Calculated properties

formula; space group; functional; superconducting temperature by isotropic Eliashberg theory [K]
ordered Na₀.₂Li₀.₈; I4/m; isotropic Eliashberg theory in PBEsol; 0.0